First-principles data

Task: estimate the r²SCAN+rVV10 result for a neutral B atom on Ge's site in clean Ge(111)-2×2 with adatoms (1.66 nm² cell).
Answer: mean length of the B atom's bonds to the host (in an adatom's place) 2.16 Å, mean length of the B atom's bonds to the host (in the top atomic layer (a site that bears an adatom)) 2.18 Å, mean length of the B atom's bonds to the host (in the top atomic layer (a threefold site)) 2.05 Å, mean length of the B atom's bonds to the host (in the second atomic layer) 2.18 Å, mean length of the B atom's bonds to the host (in the third atomic layer) 2.12 Å and mean length of the B atom's bonds to the host (in the sixth atomic layer) 2.13 Å

Q: What does r²SCAN+rVV10 give for a neutral B atom on Si's site in 4H-SiC(112̄0) covered with H (1.07 nm² surface cell) (remark: includes a rearrangement of the surface)?
A: The mean length of the B atom's bonds to the host (in the second atomic layer) is 1.63 Å.